the reaction Rh(CH3C(O)CHC(CH2)O)(acac)2* → Rh(acac)2* + CH3C(O)CHC(CH2)O* on Rh(211), acac: acetylacetonate; rev-vdW-DF2 (remark: this method missed its lab check); ETS − EIS, with the adsorbed reactant as initial state: 0.84 eV
OH dissociation step (OH* → H* + O*) on IrSi(011) with Si termination in the b < a < c setting; RPBE//rev-vdW-DF2; ETS − EIS, with the adsorbed reactant as initial state: 1.49 eV
the reaction SiHCl* → SiH* + Cl* on Si-terminated NbSi2(10-12); optB88-vdW//rev-vdW-DF2 (remark: the same calculation in rev-vdW-DF2 missed its lab check; the saddle is mainly another motion than the bond's breaking); ETS − EIS, with the adsorbed reactant as initial state: 0.33 eV
elementary step Ir(CO)₂* + * → Ir(CO)* + CO* on Ir(211); rev-vdW-DF2 (remark: this method missed its lab check); ETS − EIS, with the adsorbed reactant as initial state: 0.08 eV
AlH(CH₃)₂Cl* → Al(CH₃)₂Cl* + H* on Al/Sc-terminated Al₃Sc(111); optB88-vdW//rev-vdW-DF2 (remark: the same calculation in rev-vdW-DF2 missed its lab check); ETS − EIS, with the adsorbed reactant as initial state: 0.12 eV
dissociation of SiH₃F* into SiH₂F* and H* on Si-terminated hexagonal MoSi₂(10-11); RPBE//rev-vdW-DF2 (remark: the saddle is mainly another motion than the bond's breaking; the reactant is unbound in this method, so this means little); ETS − EIS, with the adsorbed reactant as initial state: 0.33 eV
the reaction Al(C2H5)F* → Al(C2H5)* + F* on Al/Ni-terminated NiAl(110); r²SCAN+rVV10//rev-vdW-DF2 (remark: the same calculation in rev-vdW-DF2 missed its lab check; the top lies below the separated reactants or products); ETS − EIS, with the adsorbed reactant as initial state: 0.84 eV
elementary step SiH₂N(C(CH₃)(NCH₃))(CH₃)* → SiH₂* + Me-amd* on the (0001) surface of ruthenium, Me-amd: N,N'-dimethylacetamidinate; optB88-vdW//rev-vdW-DF2 (remark: the same calculation in rev-vdW-DF2 missed its lab check); ETS − EIS, with the adsorbed reactant as initial state: 0.33 eV
cyclo[CH₂CH₂CH₂CH₂CHCH](ads) → cyclo[CH₂CH₂CH₂CHCHCH](ads) + H(ads) over Si-terminated Mo₅Si₃ (110); optB88-vdW//rev-vdW-DF2 (remark: the same calculation in rev-vdW-DF2 missed its lab check); ETS − EIS, with the adsorbed reactant as initial state: 0.83 eV; apparent activation barrier, referenced to the gas-phase reactant: -0.61 eV
CH₃NH₂* → CH₃NH* + H* on Co/Si-terminated CoSi(100); optB88-vdW//rev-vdW-DF2 (remark: the same calculation in rev-vdW-DF2 missed its lab check); ETS − EIS, with the adsorbed reactant as initial state: 1.19 eV; apparent activation barrier, referenced to the gas-phase reactant: -0.26 eV
the reaction cyclo[C(CHCH3)CCCHCH]* → cyclo[C(CHCH2)CCCHCH]* + H* on Si-terminated NiSi2(111); rev-vdW-DF2 (remark: this method missed its lab check); ETS − EIS, with the adsorbed reactant as initial state: 1.12 eV
Ta(CH₂)(CH₃)* dissociation to Ta(CH₃)* + CH₂* on Al₃Ta(110)-Al; optB88-vdW//rev-vdW-DF2 (remark: the same calculation in rev-vdW-DF2 missed its lab check; the saddle has no imaginary mode on a rigid slab); ETS − EIS, with the adsorbed reactant as initial state: 1.01 eV
the reaction TaH3(cyclo[CCHCHCHCH])(Cp)* → TaH3(Cp)* + cyclo[CCHCHCHCH]* on Si-terminated TaSi2(10-12); rev-vdW-DF2 (remark: this method missed its lab check; the barrier may be too low, as DFT didn't follow the whole path); ETS − EIS, with the adsorbed reactant as initial state: 0.61 eV
decomposition of adsorbed SiN to N and Si adatoms over nickel-terminated delta-Ni₂Si(100) (lattice constants ordered b < a < c); r²SCAN+rVV10//rev-vdW-DF2 (remark: the same calculation in rev-vdW-DF2 missed its lab check); ETS − EIS, with the adsorbed reactant as initial state: 1.04 eV
loss of one H atom from adsorbed CH₂ to the surface, forming CH* and H*, on Si-terminated TiSi₂ (C54) (111); r²SCAN+rVV10//rev-vdW-DF2 (remark: the same calculation in rev-vdW-DF2 missed its lab check); ETS − EIS, with the adsorbed reactant as initial state: 0.68 eV
reaction Al(CH3CH(CH2)CH3)2(EtCp)* → Al(CH3CH(CH2)CH3)(EtCp)* + CH3CH(CH2)CH3* on Al-terminated RuAl(100); r²SCAN+rVV10//rev-vdW-DF2 (remark: the same calculation in rev-vdW-DF2 missed its lab check); ETS − EIS, with the adsorbed reactant as initial state: 0.41 eV; apparent activation barrier, referenced to the gas-phase reactant: -1.46 eV
the reaction CH3CC* → CH3C* + C* on Si-terminated Mo3Si(110); RPBE//rev-vdW-DF2; ETS − EIS, with the adsorbed reactant as initial state: 1.58 eV
Br-transfer step from adsorbed Al(CH₃)Br to the Mo(111) surface, Al(CH₃)Br* → Al(CH₃)* + Br*; rev-vdW-DF2 (remark: this method missed its lab check); ETS − EIS, with the adsorbed reactant as initial state: 0.14 eV
elementary step AlBrI* → AlBr* + I* on the Al-terminated (110) surface of γ-TiAl; RPBE//rev-vdW-DF2; ETS − EIS, with the adsorbed reactant as initial state: 0.24 eV
the reaction Al(CH3)3I* → Al(CH3)3* + I* on Cu(111); optB88-vdW//rev-vdW-DF2 (remark: the same calculation in rev-vdW-DF2 missed its lab check; an adsorbate has partly split; only an estimate, as no saddle converged); ETS − EIS, with the adsorbed reactant as initial state: 0.08 eV
reaction SiOCH(CH2N(CH3)2)(CH3)* → dmap* + Si* on Ni/Si-terminated NiSi(010) (axes b < a < c), dmap: 1-dimethylamino-2-propoxide; RPBE//rev-vdW-DF2; ETS − EIS, with the adsorbed reactant as initial state: 0.89 eV
the reaction CH3N* → CH3* + N* on Mo/N-terminated β-Mo2N(001); r²SCAN+rVV10//rev-vdW-DF2 (remark: the same calculation in rev-vdW-DF2 missed its lab check); ETS − EIS, with the adsorbed reactant as initial state: 1.02 eV
reaction AlCpCl2* → AlCpCl* + Cl* on Al-terminated Al3Ti(110); rev-vdW-DF2 (remark: this method missed its lab check; the top lies below the separated reactants or products); ETS − EIS, with the adsorbed reactant as initial state: 0.17 eV; apparent activation barrier, referenced to the gas-phase reactant: -2.02 eV
cyclo[CH₂CH₂CH₂CH₂CH₂CH₂](ads) → cyclo[CH₂CH₂CH₂CH₂CH₂CH](ads) + H(ads) on the mixed Ru/Si-terminated (110) surface of CsCl-structured RuSi; optB88-vdW//rev-vdW-DF2 (remark: the same calculation in rev-vdW-DF2 missed its lab check); ETS − EIS, with the adsorbed reactant as initial state: 1.15 eV; apparent activation barrier, referenced to the gas-phase reactant: 0.51 eV